[r²SCAN+rVV10] pristine Cu(111), surface Cu atom (bonded to 9 Cu, and to O of the adsorbate; level with the adsorbate-free surface's top heavy atom) beside reacted MoOCl4 (split into Cl3MoO (on Cu) and Cl (on Cu)), coverage 1.14 per nm² (remark: other products may be lower): shortest Cu–Cu bond length = 2.47 Å, largest bond length d(Cu–Cu) = 2.59 Å, distance from surface Cu to the bonded O atom of the adsorbate = 2.10 Å